Q: What does r²SCAN-D4//ωB97X-D3(BJ) give for the bimolecular oxidative-addition reaction between RhH(CO)₃(g) and Si₂H₆(g) producing RhH(SiH₃)₂(CO)₃(g) (remark: the same calculation in ωB97M-V missed its lab check on activation energies)?
A: The enthalpy of activation at 298 K (singlet pathway, from separated reactants) is 8.2 kJ mol⁻¹.

Q: What does harmonic transition-state theory on optB88-vdW//rev-vdW-DF2 give for the bond-breaking step (CH₃)₂NNH₂* → CH₃N(CH₂)NH₂* + hydrogen adatom on iridium (111) with a preadsorbed CH₂CHCH₂ density of 2.9 nm⁻² (1.03 nm² cell) (remark: the same calculation in rev-vdW-DF2 missed its lab check on clean surfaces' barriers; the layer rearranges into a higher form than its reference, and a lower one may exist; any barrier to entering the layer is left out; may be too fast, as any rise to the separated fragments isn't counted)?
A: The base-10 logarithm of the reaction probability per incident gas molecule at 300 °C, if not blocked by the layer is -1.2.

Q: What does r²SCAN on HSE06 geometries give for W on the Hf site next to a vacancy on the O sublattice in hafnium zirconate (HfZrO₄) (Pc, #7) (polar orthorhombic phase, Hf and Zr in alternate (001) planes, charge -1, spin 1/2, on the O site with 1 Hf and 2 Zr at a mean 2.11 Å, about C1 symmetry, nucleus: Zr with 7 O at 2.03 to 2.32 Å, 3.44 Å from the atom with the most spin) (remark: this charge is never the stable one; the ground state is unsure)?
A: The atomic spin population (Voronoi partitioning) is 0.009 electrons.

Q: What does PBEsol on HSE06 geometries give for Zn on the Zr site in baddeleyite (zirconium oxide) (charge -1, spin 1/2, about C1 symmetry, nucleus: Zr with 7 O at 2.02 to 2.33 Å, 4.67 Å from the atom with the most spin) (remark: this charge is never the stable one; the isotropic part lacks core polarization)?
A: The ⁹¹Zr dipolar hyperfine term T (A∥ = a_iso + 2T) is -1.79 MHz.

Q: What does r2SCAN give for an In atom (bonded to 4 O; 3.62 Å from the defect) at an O vacancy (charge 0; the missing O was bonded to 1 In and 3 Zn; nearest metals Zn at 1.6 Å, In at 1.6 Å, Zn at 2.2 Å, Zn at 2.8 Å and In at 3.3 Å) in amorphous In-Zn oxide (In:Zn = 1:2) (remark: not checked against measurements; a learned potential made the glass; it may ionize in a larger cell; with the core hole its sign may differ)?
A: The initial-state chemical shift of the In 1s binding energy from its mean in the defect-free film is 0.23 eV and the change in the atom's initial-state In 1s binding energy on introducing the defect is 0.08 eV.

Q: What does ωB97X-D3(BJ) give for the reactant complex of the gas-phase protolysis MoO2(acac)2 + CH3CH(CH3)OH → MoO2(CH3CH(CH3)O)(acac) + Hacac (singlet; Hacac: acetylacetone (enol), acac: acetylacetonate)?
A: The distance between the Mo and O atoms whose bond is broken in the reaction is 2.00 Å, the MBO of the Mo–O bond that breaks in the reaction is 0.87, the distance between the H and O atoms whose bond is broken in the reaction is 0.97 Å, the MBO of the H–O bond that breaks in the reaction is 0.95, the d(Mo–O) for the bond formed by the reaction is 4.23 Å and the bond order (Mayer) of the Mo–O bond formed on going from reactants to products is 0.00.

Q: What does r2SCAN give for Cd on the Ga site next to a vacancy on the P sublattice in gallium(III) phosphide (GaP) (charge +2) (remark: such values missed their lab check, which had only other elements; one k-point can split like atoms by about 0.3 eV)?
A: The initial-state EB(defective) − EB(pristine) for P 2p, averaged over 3 atoms 3.0 Å from the defect center is 0.17 eV, the initial-state EB(defective) − EB(pristine) for Ga 2p, averaged over 3 atoms 3.5 Å from the defect center is 1.31 eV, the initial-state EB(defective) − EB(pristine) for P 2p, averaged over 3 atoms 4.1 Å from the defect center is 0.73 eV, the initial-state EB(defective) − EB(pristine) for Ga 2p, averaged over 3 atoms 4.8 Å from the defect center is 0.31 eV and the initial-state EB(defective) − EB(pristine) for P 2p, averaged over 3 atoms 5.0 Å from the defect center is 0.78 eV.

Task: estimate the HSE06 result for a Ta interstitial in α-aluminium oxide (R3̄c, #167) (charge +1, spin 1, about S6 symmetry, nucleus: Al with 6 O at 1.79 to 2.23 Å, 2.3 Å from the atom with the most spin, mean of 2 alike).
Answer: ²⁷Al quadrupolar coupling constant -13.9 MHz, quadrupolar asymmetry parameter ηQ 0.00, atomic spin population (Voronoi partitioning) 0.023 electrons, PAW-sphere s spin population of the atom -0.005 electrons, Np↑ − Np↓ in the atom's PAW sphere -0.001 electrons and d contribution to the site's PAW-sphere spin magnetisation 0.006 electrons

Task: estimate the PBEsol on rescaled r²SCAN geometries result for a free-standing 1.16 nm thick (101) film of Al3Hf (I4/mmm) (D022 structure, 13 atomic layers, both faces Al-terminated and cut 0.90 Å above the next Al layer) (remark: this method missed its lab check on elements' work functions; partly reconstructed from the ideal cut).
Answer: workfunction ϕ 4.17 eV

Q: What does r²SCAN+rVV10 with HSE06 band edges give for interstitial Ta in MgZnSe2 (P-4m2) (an ordered alloy, in the growth that favours it most, with chemical potentials relative to the elements of -0.11 eV for Ta) (remark: a lower state may be missing; the defect may not keep this charge in a larger cell; an unsure finite-size correction; not checked against measurements)?
A: The energy of formation for net charge +5 with the electron chemical potential at the VBM is 0.10 eV.

Task: estimate the ωB97X-D3(BJ) result for the homogeneous gas reaction in which RhCl(CO)₂ and Ga(CH₃)₃ swap ligands to yield Rh(CH₃)(CO)₂ and Ga(CH₃)₂Cl.
Answer: bond length r(Rh–Cl) (reactant 1, reacting bond) 2.24 Å, first-reactant Mayer bond order for the Rh–Cl bond that undergoes reaction 0.84, Rh Hirshfeld charge (first reactant) 0.27 e, length of the reacting Ga–C bond in the second reactant 1.97 Å, Mayer bond order of the reacting Ga-C bond in the second reactant 1.03 and q_Hirshfeld(Ga) in reactant 2 0.52 e

Q: What does binary-encounter-Bethe (BEB) theory on Hartree-Fock orbitals with an ωB97M-V threshold give for gaseous BrCl (name: bromine monochloride) (remark: this method missed its lab check)?
A: The peak electron-impact TICS is 7.17 Å².

Q: What does r²SCAN ΔSCF on r²SCAN+rVV10 geometries give for an O atom (bonded to C, and to Hf of the surface; accepting an H bond from O) of intact adsorbed acetylacetone (enol) on aminated m-HfO₂(001) with 3.8 bridging NH₂/nm² and 3.8 bridging OH/nm² (coverage 0.95 per nm²) (remark: its lab check passed, but had no case like this; the surface is metastable, as it has a lower form; at best metastable, as a reacted form is lower)?
A: The O 1s binding energy (referenced to the vacuum level of the adsorbate-free surface, calibrated to one measured line) is 536.86 eV, the EB(O 1s) − EB(substrate O 1s) is 2.15 eV, the initial-state term of ΔEB(O 1s) relative to the substrate line is 1.41 eV and the final-state component of the O 1s CLS (referenced to the substrate line) is 0.74 eV.

Task: estimate the r²SCAN on HSE06 geometries result for Zr on the Y site next to a H interstitial in bixbyite yttrium(III) oxide (charge -1, spin 1/2, on the Y site with 6 O at a mean 2.28 Å, about C1 symmetry).
Answer: total net spin on hydrogen atoms 0.00 electrons, total net spin on oxygen atoms 0.37 electrons, total net spin on yttrium atoms 0.22 electrons and total net spin on zirconium atoms 0.41 electrons

Task: estimate the optB88-vdW//rev-vdW-DF2 result for RhCl(CO)(ad) → RhCl(ad) + CO(ad) on RhSi(011) (MnP prototype, axis lengths b < a < c, Si-terminated) with Si precoverage 15.2 nm⁻² (1.58 nm² cell) (remark: the same calculation in rev-vdW-DF2 missed its lab check on clean surfaces' barriers; the surface itself rearranges; the barrier may be too high, as the path starts above the reactants' lowest state).
Answer: ETS − E(separately adsorbed products) 0.85 eV

Task: estimate the ωB97M-V/SMD//B3LYP-D4 with no outer waters result for Mn(H₃SiO₄)(H₂O)₅²⁺ (aq) (octahedral, quintet, ligand bound by 1 O, protonated at O ×3; ligand, in any protonation state: silicate).
Answer: IAO partial charge of Mn 1.74 e, total IAO charge on coordinated H₃SiO₄ -0.41 e, average net charge per water ligand from IAO population analysis 0.13 e, maximum hydrogen IAO charge 0.458 e and spin population at the Mn center 3.83

Q: What does PBEsol on HSE06 geometries give for Na on the Mg site next to a vacancy on the Mg sublattice in magnesia (MgO) (charge +1, spin 2, about C2v symmetry)?
A: The total net spin on magnesium atoms is -0.04 electrons, the total net spin on sodium atoms is 0.00 electrons and the total net spin on oxygen atoms is 4.04 electrons.

Task: estimate the PBEsol on r²SCAN geometries result for Nb on the Mo site in molybdenum hemicarbide (Mo₂C) (Pbcn, #60) (remark: not checked against measurements).
Answer: solution energy of Nb relative to bulk Nb and bulk Mo -0.67 eV

Q: What does collision-limit rate theory on ωB97M-V//ωB97X-D3(BJ) give for the homogeneous gas reaction in which NbF₅ and Ga(CH₃)₃ swap ligands to yield Nb(CH₃)F₄ and Ga(CH₃)₂F (remark: not checked against measurements; no saddle was found, and the real rate may be far lower)?
A: The upper limit to log₁₀ k at 100 °C (high-pressure limit, k in cm³ molecule⁻¹ s⁻¹) is -12.4, the upper limit to log₁₀ k at 200 °C (high-pressure limit, k in cm³ molecule⁻¹ s⁻¹) is -11.5, the upper limit to log₁₀ k at 300 °C (high-pressure limit, k in cm³ molecule⁻¹ s⁻¹) is -10.9 and the upper limit to log₁₀ k at 400 °C (high-pressure limit, k in cm³ molecule⁻¹ s⁻¹) is -10.5.

Task: estimate the rev-vdW-DF2 result for the decomposition of surface-bound BHCl₂ to surface-bound BCl₂ and hydrogen adatom on Rh(100) (remark: not checked against measurements).
Answer: energy of reaction with all species adsorbed separately -0.28 eV

Task: estimate the PW6B95-D3(BJ)//ωB97X-D3(BJ) result for MoOCl₃ + HI → Mo(OH)Cl₃I (addition, gas phase) (remark: not checked against measurements).
Answer: enthalpy change of the reaction at 298 K -10.0 kJ mol⁻¹

Task: estimate the r2SCAN result for cadmium(II) telluride (CdTe) (F4̄3m, #216) (in compression along [110], other stresses relaxed) (remark: past the first instability in r2SCAN).
Answer: length of the most stretched Cd–Te bond at 24% compressive strain 2.855 Å

Task: estimate the PBEsol on r²SCAN geometries result for Ca on the Mo site in molybdenum mononitride (MoN) (Pnma, #62) (remark: not checked against measurements; the perfect host can distort, which makes this less sure).
Answer: solution energy of Ca relative to bulk Ca and bulk Mo -0.06 eV

Task: estimate the PBE0-D3(BJ)/SMD//B3LYP-D4 result for Si-Si bond cleavage in SiF₃-Si(OH)₃ (a cluster model of silicon) by HF in aqueous solution (3 further explicit waters, etchant at 1 mol/L, associative path) (remark: this method missed its lab check; the change with temperature is unreliable).
Answer: log10 of the per-bond transition state theory rate in s⁻¹ at 80 °C in 1 M etchant -3.6